First-principles data

According to DFT-r2SCAN, the (100) surface of FePt4Pd4 [I4/mmm] (8.2 Å film) has a net magnetic moment of 0.8 μB per atom.